Simulation summary

Task: estimate the RPBE result for Mo substitutionals on Si sites at the (131) TB in C54 TiSi2 (areal solute density 1.37 atoms/nm², lattice parameters ordered a < b < c) (remark: not checked against measurements).
Answer: segregation energy from the same sort of site in bulk TiSi2 (negative if bound) at the most stable site -0.97 eV